DFT results

## gas-phase dissociative electron attachment e⁻ + Si(OMe)4 → Si(OMe)3⁻ + OCH3
r²SCAN-D4//ωB97X-D3(BJ) results
remark: not checked against measurements
0 K thermochemical limit for the reaction: 3.73 eV

## the gas-phase dissociative ionization e⁻ + CS → C + S⁺ + 2 e⁻
B2GP-PLYP-D3(BJ)//ωB97X-D3(BJ) results
remark: not checked against measurements
0 K thermochemical limit for the reaction: 17.43 eV

## electron-impact fragmentation of CHF2CHF gas into the cation C2HF3⁺ and the atomic anion H⁻, parent molecule: 1,2,2-trifluoroethyl radical
CCSD(T)//ωB97X-D3(BJ) results
remark: not checked against measurements
0 K thermochemical limit for the reaction: 11.18 eV

## gas-phase dissociative ionization e⁻ + GeH3(SMe) → GeH3⁺ + SMe + 2 e⁻
PBE0-D3(BJ)//ωB97X-D3(BJ) results
remark: not checked against measurements
0 K thermochemical limit for the reaction: 11.10 eV

## gas-phase dissociative electron attachment e⁻ + HfCl3(Me-amd) → HfCl3⁻ + Me-amd, Me-amd: N,N'-dimethylacetamidinato
PBE0-D3(BJ)//ωB97X-D3(BJ) results
remark: not checked against measurements
0 K thermochemical limit for the reaction: 3.86 eV

## gas-phase dissociative ionization e⁻ + SnMe3(iPr) → SnMe3 + iPr⁺ + 2 e⁻
PBE0-D3(BJ)//ωB97X-D3(BJ) results
remark: not checked against measurements
0 K thermochemical limit for the reaction: 9.88 eV

## gas-phase dissociative ionization e⁻ + WO2(NMe2) → WO2 + NMe2⁺ + 2 e⁻
B2GP-PLYP-D3(BJ)//ωB97X-D3(BJ) results
remark: not checked against measurements; a ground state's spin is unsure; the ion is taken intact, though it has a lower isomer
0 K thermochemical limit for the reaction: 13.25 eV

## electron-induced ion-pair dissociation of gaseous GaH(PH3) into PH3⁺ and GaH⁻
B2GP-PLYP-D3(BJ)//ωB97X-D3(BJ) results
remark: not checked against measurements
0 K thermochemical limit for the reaction: 9.87 eV

## electron-impact fragmentation of CuF(OH) gas into the positive ion CuF⁺ and the negative ion OH⁻
PBE0-D3(BJ)//ωB97X-D3(BJ) results
remark: not checked against measurements
0 K thermochemical limit for the reaction: 11.62 eV

## gas-phase dissociative ionization e⁻ + SnH2(NMe2)2 → SnH(NMe2)2 + H⁺ + 2 e⁻
PBE0-D3(BJ)//ωB97X-D3(BJ) results
remark: not checked against measurements
0 K thermochemical limit for the reaction: 16.43 eV

## gas-phase reaction e + CHClI2 → CClI2 + H⁺ + 2e
B2GP-PLYP-D3(BJ)//ωB97X-D3(BJ) results
remark: this method's mean absolute error is over its lab check's limit
0 K thermochemical limit for the reaction: 17.38 eV

## the gas-phase dissociative electron attachment e⁻ + VO → V + O⁻
CCSD(T)//ωB97X-D3(BJ) results
remark: not checked against measurements; some of this molecule's thresholds have a large triples correction; a ground state's spin is unsure
0 K thermochemical limit for the reaction: 5.10 eV

## electron-impact fragmentation of GeH2(PH3) gas into the cation GeH(PH3)⁺ and the atomic anion H⁻
PBE0-D3(BJ)//ωB97X-D3(BJ) results
remark: not checked against measurements
0 K thermochemical limit for the reaction: 9.04 eV

## gas-phase reaction e + SnS2 → SnS + S⁺ + 2e
ωB97M-V//ωB97X-D3(BJ) results
remark: not checked against measurements
0 K thermochemical limit for the reaction: 12.74 eV

## gas-phase dissociative electron attachment e⁻ + SnH2(OMe) → SnH(OMe)⁻ + H
PBE0-D3(BJ)//ωB97X-D3(BJ) results
remark: not checked against measurements
0 K thermochemical limit for the reaction: 0.53 eV

## dissociative electron capture by gaseous SiFCl2I to give SiFClI + Cl⁻
CCSD(T)//ωB97X-D3(BJ) results
remark: not checked against measurements
0 K thermochemical limit for the reaction: 1.15 eV